First-principles data

compound  space group  case  method  remark  result
ordered Mg₀.₇₅Cd₀.₂₅Te  P4̄3m, #215  N_Te center, ordered phase of the alloy  DD-RSH-CAM  -  minimum N–Mg interatomic distance in charge state -1 2.03 Å; off-center displacement of N (charge state -1) 0.08 Å
amorphous indium-zinc oxide (5:1 In:Zn)  -  O atom (neighbours Zn at 2.05 Å (which has 5 O), In at 2.12 Å (6 O), In at 2.20 Å (6 O), In at 2.28 Å (6 O)), pristine structure from quench run 1, 1 eV line broadening, absolute energy scale set by the measured peak of ZnO  r²SCAN with a full core hole  not checked against measurements; a learned potential made the glass  oxygen K-edge photoabsorption cross section at peak 1 of 2 0.92 Mb; cross section at the 2nd of 2 maxima in the O K-edge NEXAFS 0.81 Mb
HfSiO₄  I4₁/amd, #141  Cu_Hf center, total magnetization (μB): 2 for q = -1, 1 for q = -2  DFT-HSE06  such values missed their lab check  FWHM at 0 K of the luminescence from electron capture by a centre of charge -1 0.55 eV
cubic (B1) Al₀.₆₇Sc₀.₃₃N with 8.33% cation-site Hf and 8.33% anion-site C substitution  -  σ = 0, single SQS configuration, Al₂₈Sc₁₆Hf₄C₄N₄₄  HSE06 on r²SCAN+rVV10 geometries  this method missed its lab check  theoretical energy gap (counting any defect levels) 1.57 eV